When VZrC₂ (space group P6₃/mmc, No. 194) is calculated with MACE-MPA-0 (machine-learned potential) (remark: doubtful: it relaxed to a cell whose proportions differ from the given one's by over 8%; without LO-TO splitting), the highest-frequency Γ mode without LO–TO splitting is 563 cm-1. We ran r2SCAN meta-GGA on Bi₂HgAgAs₂ (space group Pm, No. 6) (remark: without LO-TO splitting) and found that its highest-frequency Γ mode without LO–TO splitting is 155 cm-1. We ran r2SCAN meta-GGA on Ag₂MgGeSe₄ (space group I4̄, No. 82) (ε = +1.6% along [100], all other strain components zero) (remark: without LO-TO splitting) and found that its highest-frequency Γ mode without LO–TO splitting is 274 cm-1. When Hf4CuC2S (space group P-6m2) is calculated with GGA-PBEsol (remark: without LO-TO splitting), the highest-frequency Γ mode without LO–TO splitting is 585 cm-1.